K1 La2 Nb1 O6 (space group No. 12) / r²SCAN / Nb 4d orbital occupancy per atom: 2.6 / VBM-referenced center of mass of the occupied Nb 4d partial DOS: -3.11 eV / O 2p orbital occupancy per atom: 4.8 / VBM-referenced center of mass of the occupied O 2p partial DOS: -1.59 eV
Br6 In2 Np1 Rb1 (space group No. 146) / r2SCAN+U / Np 5f orbital occupancy per atom: 4.2 / VBM-referenced center of mass of the occupied Np 5f partial DOS: -0.37 eV / Br 4p orbital occupancy per atom: 5.4 / VBM-referenced center of mass of the occupied Br 4p partial DOS: -2.45 eV
C8H6Cl2HgN4 (space group No. 13) / r2SCAN+rVV10 / Hg 5d orbital occupancy per atom: 10 / VBM-referenced center of mass of the occupied Hg 5d partial DOS: -5.05 eV / C 2p orbital occupancy per atom: 2.5 / VBM-referenced center of mass of the occupied C 2p partial DOS: -5.60 eV / N 2p orbital occupancy per atom: 3.4 / VBM-referenced center of mass of the occupied N 2p partial DOS: -4.10 eV
C7H4FO5PZn2 (space group P21/c) / r2SCAN+rVV10 / P 3p orbital occupancy per atom: 1.3 / VBM-referenced center of mass of the occupied P 3p partial DOS: -5.53 eV / O 2p orbital occupancy per atom: 5.0 / VBM-referenced center of mass of the occupied O 2p partial DOS: -3.23 eV / F 2p orbital occupancy per atom: 5.8 / VBM-referenced center of mass of the occupied F 2p partial DOS: -3.71 eV
La2Si2O7 (space group P1) / r²SCAN / O 2p orbital occupancy per atom: 5.0 / VBM-referenced center of mass of the occupied O 2p partial DOS: -2.21 eV
C1 N1 Sc6 Sn2 (space group No. 123) / r²SCAN / Sc 3d orbital occupancy per atom: 1.8 / centre of gravity of the occupied Sc 3d states with respect to the Fermi energy: -2.52 eV / Sn 5s orbital occupancy per atom: 1.4 / centre of gravity of the occupied Sn 5s states with respect to the Fermi energy: -8.38 eV / Sn 5p orbital occupancy per atom: 3.4 / centre of gravity of the occupied Sn 5p states with respect to the Fermi energy: -2.96 eV
Fe1 Ga8 Lu2 (space group No. 123) / r²SCAN / Lu 5d orbital occupancy per atom: 2.6 / centre of gravity of the occupied Lu 5d states with respect to the Fermi energy: -3.13 eV / Lu 4f orbital occupancy per atom: 14 / centre of gravity of the occupied Lu 4f states with respect to the Fermi energy: -4.93 eV / Fe 3d orbital occupancy per atom: 6.9 / centre of gravity of the occupied Fe 3d states with respect to the Fermi energy: -2.31 eV
Nb12 Sn3 Te1 (space group No. 47) / r²SCAN / Te 5s orbital occupancy per atom: 1.5 / centre of gravity of the occupied Te 5s states with respect to the Fermi energy: -13.24 eV / Te 5p orbital occupancy per atom: 3.9 / centre of gravity of the occupied Te 5p states with respect to the Fermi energy: -5.44 eV
Al3 Co2 La5 (space group No. 63) / r²SCAN / Al 3p orbital occupancy per atom: 2.1 / centre of gravity of the occupied Al 3p states with respect to the Fermi energy: -1.69 eV
Ba2 Bi3 Ga1 (space group No. 25) / r2SCAN+rVV10 / Ba 5p orbital occupancy per atom: 6.0 / centre of gravity of the occupied Ba 5p states with respect to the Fermi energy: -14.16 eV / Ga 4s orbital occupancy per atom: 1.5 / centre of gravity of the occupied Ga 4s states with respect to the Fermi energy: -5.71 eV / Ga 4p orbital occupancy per atom: 2.3 / Bi 6s orbital occupancy per atom: 1.8
Br6 K2 La1 Tl1 (space group No. 146) / r2SCAN+rVV10 / K 3p orbital occupancy per atom: 6.0 / VBM-referenced center of mass of the occupied K 3p partial DOS: -12.17 eV / Tl 6s orbital occupancy per atom: 2.0 / VBM-referenced center of mass of the occupied Tl 6s partial DOS: -3.18 eV / Tl 6p orbital occupancy per atom: 0.8 / La 5d orbital occupancy per atom: 1.6
tetragonal lithamide / r²SCAN / N 2p orbital occupancy per atom: 4.6 / VBM-referenced center of mass of the occupied N 2p partial DOS: -2.45 eV / H 1s orbital occupancy per atom: 0.4 / VBM-referenced center of mass of the occupied H 1s partial DOS: -5.43 eV
Ba2 Ga1 Pd6 Si1 (space group No. 12) / r²SCAN / Ba 5p orbital occupancy per atom: 6.0 / centre of gravity of the occupied Ba 5p states with respect to the Fermi energy: -13.53 eV / Pd 4d orbital occupancy per atom: 9.4 / centre of gravity of the occupied Pd 4d states with respect to the Fermi energy: -2.94 eV / Ga 4s orbital occupancy per atom: 1.3 / centre of gravity of the occupied Ga 4s states with respect to the Fermi energy: -6.82 eV
S1 Tc1 Te1 (space group No. 216) / r²SCAN / Tc 4d orbital occupancy per atom: 5.9 / centre of gravity of the occupied Tc 4d states with respect to the Fermi energy: -3.80 eV / Te 5s orbital occupancy per atom: 1.9 / centre of gravity of the occupied Te 5s states with respect to the Fermi energy: -11.93 eV / Te 5p orbital occupancy per atom: 4.1 / centre of gravity of the occupied Te 5p states with respect to the Fermi energy: -3.52 eV
Ba6 Co5 O24 Si6 Zn1 (space group No. 1) / r2SCAN+U / Si 3p orbital occupancy per atom: 0.9 / VBM-referenced center of mass of the occupied Si 3p partial DOS: -4.49 eV / O 2p orbital occupancy per atom: 5.3 / VBM-referenced center of mass of the occupied O 2p partial DOS: -3.03 eV
P6 Pa2 Pu1 Sr3 (space group No. 12) / r2SCAN+rVV10 / P 3p orbital occupancy per atom: 4.0 / centre of gravity of the occupied P 3p states with respect to the Fermi energy: -2.57 eV